Calculated properties

At the HSE06 level, tetragonal BaAlGaTe4 [#111] shows a calculated lowest direct bandgap of 1.734 eV.
At the HSE06 level, rhombohedral ordered CdS0.6Se0.4 [#166] (remark: doubtful) shows a calculated lowest direct bandgap of 1.071 eV.
According to TASK, MgHg3SeTe2S [Pm] (remark: doubtful: the gap is so narrow that the bands may be crossed or inverted) has a calculated lowest direct bandgap of 0.109 eV.
According to Hartree-Fock, monoclinic MgSnF6 [#12] has a calculated lowest direct bandgap of 18.18 eV.
According to HSE06, trigonal MgBe2As2 [#164] has a calculated lowest direct bandgap of 3.218 eV.
According to mBJ, Ti3N4 [R-3m] has a calculated lowest direct bandgap of 0.324 eV.
According to HISS, orthorhombic Zn2ZrO4 [#74] has a calculated lowest direct bandgap of 5.257 eV.
According to revPBE0, tetragonal InAl2N3 [#119] (-0.5% (001) biaxial strain) has a calculated lowest direct bandgap of 3.683 eV.
According to GW (G0W0@r2SCAN), tetragonal ordered Hg0.5Zn0.5Te [#115] has a calculated lowest direct bandgap of 0.801 eV.
According to HSE06, trigonal Ga4B2As5Sb [#156] has a calculated lowest direct bandgap of 0.369 eV.
At the LDA level, monoclinic LiSe2 [#14] shows a calculated lowest direct bandgap of 0.411 eV.
According to HSE06, tetragonal NaBaSF [#129] (uniaxially strained by +2.4% along [001]) has a calculated lowest direct bandgap of 4.274 eV.
According to TASK, orthorhombic ordered Si0.5Ge0.5 [#44] (-2.4% (001) biaxial strain, out-of-plane dimension fixed) has a calculated lowest direct bandgap of 1.005 eV.
At the HSE06 level, monoclinic ordered Sn0.5Ge0.5Se2 [#5] shows a calculated lowest direct bandgap of 2.463 eV.
At the HSE06 level, tetragonal Li2BaTe2 [#139] shows a calculated lowest direct bandgap of 2.046 eV.
At the HSE06+D3 level, rhombohedral Zr3S2Se4 [#146] (under 1.5 GPa) shows a calculated lowest direct bandgap of 1.848 eV.
At the GW (G0W0@r2SCAN) level, orthorhombic Be2SbN3 [#36] shows a calculated lowest direct bandgap of 3.397 eV.
According to HSE06, tetragonal CsRbGeBr4 [#107] (+2% (110) biaxial strain, out-of-plane dimension fixed) has a calculated lowest direct bandgap of 1.807 eV.
At the rev-vdW-DF2 level, Al3B2As5 [Imm2] (-1.5% biaxial strain in the (100) plane) shows a calculated lowest direct bandgap of 0.728 eV.
At the WC level, tetragonal MgAl2Se4 [#82] shows a calculated lowest direct bandgap of 2.595 eV.
At the r²SCAN level, tetragonal Cd2ZnSeTe2 [#119] (lattice fixed to that of Hg2ZnSeTe2) shows a calculated lowest direct bandgap of 1.059 eV.
At the DD-PBE0 level, BiGaO2S [P4mm] shows a calculated lowest direct bandgap of 3.272 eV.
According to GW (G0W0@PBE), rhombohedral Li2TlAsI6 [#148] (uniaxial ε_[0001] = +2%, ε⊥ = 0) has a calculated lowest direct bandgap of 3.066 eV.
At the HSE06 level, tetragonal Al3PSb2 [#119] (-0.5% (110) biaxial strain) shows a calculated lowest direct bandgap of 1.457 eV.